| Crystal | System | Theory | Remark | Bond length F-Mo [Å] | Bond length F-Ga (to the surface) [Å] | Height above the adsorbate-free surface's top heavy atom [Å] |
|---|---|---|---|---|---|---|
| hydroxyl-covered β-Ga2O3(010) slab with 5.8 terminal and 5.8 bridging OH per nm² of surface | F atom (bonded to Mo, and to Ga of the surface; one of 3 alike) of intact adsorbed MoF6, adsorbed at a surface density of 0.73 × 10¹⁴ per cm² | r2SCAN+rVV10 | at best metastable, as a reacted form is lower; a bond of the surface opens | 2.07 | 2.01 | -0.2 |